- thermal ALD of Cu on Cu(111) from Cu(dmap)2, then chd, doses: 10 Pa for 2 s then 100 Pa for 10 s, with 5 s purges, chd: 1,3-cyclohexadiene, dmap: 1-dimethylamino-2-propoxide: a mean-field microkinetic model on r2SCAN+rVV10//rev-vdW-DF2 (worse than guessing on published processes) (remark: this model missed its lab check; deposition by the precursor itself is probably false at low temperatures; the precursor already loosens a ligand as it lands; the model has no sink for the precursor's carbon, so any that stays limits growth; unlimited, CVD-like growth from an endless supply of gas) net Cu gain per ALD cycle at a substrate temperature of 100 °C 330 atoms/nm², net Cu gain per ALD cycle at a substrate temperature of 200 °C 5500 atoms/nm², net Cu gain per ALD cycle at a substrate temperature of 300 °C 82000 atoms/nm²